Crystal	Space group	experiment	Functional	Result
Sc$_3$Ti$_2$Zn$_3$	Immm	-	DFT (r2SCAN)	Bader volume averaged over Sc sites 12.4 Å^3; Bader volume averaged over Ti sites 18.5 Å^3; Bader volume averaged over Zn sites 24.0 Å^3
hexagonal diamond Si	P63/mmc	Si (Fd-3m): pressure slope of the gap = -14.1 meV/GPa (indirect); Si (diamond, Fd-3m): bulk modulus = 98 GPa	DFT (r2SCAN)	∂E$_g$/∂p -21.9 meV/GPa; calculated dE_g/d ln V 2.12 eV; calculated V(∂E$_g$^dir/∂V) -2.98 eV; bulk modulus −V(∂P/∂V) 96.8 GPa
Mo3Mn8Ir	P3m1	-	DFT (r2SCAN)	plasma frequency 1.42 eV; root mean square (RMS) electron velocity on the Fermi surface 1.15 ×10⁵ m/s; ρ$_{0λ}$ product 30.5 ×10⁻¹⁶ Ω m²; plasma frequency along the direction where it is lowest 0.97 eV; max. plasma freq. 1.60 eV; ρλ product along the best axis 24.8 ×10⁻¹⁶ Ω m²
C$_4$H$_2$N$_3$O$_4$Rb	P2$_1$/c	-	r2SCAN+rVV10 shifted to the HSE06 gap	n$_∞$ 1.71; ion-clamped dielectric constant 2.93; refractive index n (λ = 589 nm) 1.74; Δn (long-wavelength limit) 0.375; refractive-index anisotropy at 589 nm 0.405; Abbe value 34
Pt(SeO$_3$)$_2$	Pa$\bar{3}$	-	DFT (r2SCAN)	V/N 14.0 Å^3/atom
K3Cu2O4	Cmcm	-	DFT (r2SCAN)	∂E$_g$/∂p -12.9 meV/GPa; calculated dE_g/d ln V 0.57 eV; calculated V(∂E$_g$^dir/∂V) 0.78 eV; volume scaling exponent of the magnetic moment 0.06; bulk modulus −V(∂P/∂V) 44.4 GPa
PtRh$_3$Te$_8$	C2/m	-	r2SCAN+rVV10	ε$_1$ at 633 nm -0.45; ε″(633 nm) 22
Ti$_5$WPd$_4$	P4/mmm	-	DFT (r2SCAN)	net spin moment 0.14 μB per atom